Computed values

formula & space group & theory & remark & bulk/shear modulus ratio & longitudinal wave speed cL [km/s] & S-wave velocity VS [km/s] & mean acoustic wave velocity [km/s] & ΘD [K] & minimum lattice thermal conductivity [W/(m K)] \\
\hline
GaAu4Sr2Ge3 & P-4m2 & r2SCAN & metallic, and in good metals electrons carry most of the heat & 2.82 & 3.49 & 1.71 & 1.92 & 206 & 0.50 \\
Ca3Ni2Ga3 & Cmcm & r2SCAN & metallic, and in good metals electrons carry most of the heat & 2.32 & 4.47 & 2.34 & 2.62 & 284 & 0.68 \\
Pt8Zr & I4/mmm & r2SCAN & metallic, and in good metals electrons carry most of the heat & 3.00 & 4.35 & 2.09 & 2.35 & 279 & 0.76 \\
C10H13AgO2S2 & P-1 & r2SCAN+rVV10 & - & 2.05 & 3.09 & 1.68 & 1.87 & 255 & 0.75 \\
PtTmP & P-6m2 & r2SCAN & metallic, and in good metals electrons carry most of the heat & 2.86 & 4.20 & 2.05 & 2.30 & 260 & 0.66 \\
ReLi2O3 & R-3c & r2SCAN & - & 1.55 & 6.40 & 3.77 & 4.18 & 603 & 1.8 \\
Mg6Cu16Si7-type Ni16Hf6Ge7 & - & r2SCAN & metallic, and in good metals electrons carry most of the heat & 2.07 & 5.45 & 2.96 & 3.30 & 417 & 1.1 \\
TbMoO4Cl & C2/m & r2SCAN & - & 3.47 & 4.78 & 2.18 & 2.46 & 283 & 0.76 \\
ScCo3Si7 & R-3c & r2SCAN & metallic, and in good metals electrons carry most of the heat & 1.37 & 8.31 & 5.05 & 5.58 & 712 & 1.9 \\
CoTi4N2 & Cmcm & r2SCAN & metallic, and in good metals electrons carry most of the heat & 1.56 & 8.41 & 4.95 & 5.49 & 719 & 2.0 \\
TaNi3 & Pmmn & r2SCAN & metallic, and in good metals electrons carry most of the heat & 2.70 & 5.43 & 2.70 & 3.03 & 395 & 1.2 \\
AlTaTi2C2 & P6_3/mmc & r2SCAN & metallic, and in good metals electrons carry most of the heat & 1.35 & 7.16 & 4.37 & 4.83 & 612 & 1.6 \\
YCoTeO6 & P-31c & r2SCAN+U & - & 2.02 & 6.99 & 3.82 & 4.26 & 556 & 1.6 \\
CoZnMgF6 & P-31c & r2SCAN+U & - & 2.32 & 6.16 & 3.23 & 3.61 & 481 & 1.4 \\
LuBi(BO3)2 & R-3 & r2SCAN & - & 2.50 & 5.67 & 2.90 & 3.24 & 421 & 1.2 \\
ScVO8Se2 & P2_1/c & r2SCAN & - & 1.53 & 4.67 & 2.76 & 3.06 & 372 & 0.95 \\